DFT results

| Crystal | Space group | Case | Theory | Result |
|---|---|---|---|---|
| BaCa2PAs | P4mm | +0.8% biaxial strain in the (100) plane | SevenNet-l3i5 (machine-learned potential) | average volume per atom 37.6 Å³ per atom |
| In1 S1 | C2/m | (001) biaxial strain, ε = -0.5% | revPBE+D3(BJ) | lowest optical phonon frequency at Γ (imaginary shown as negative) 45.16 cm^-1 |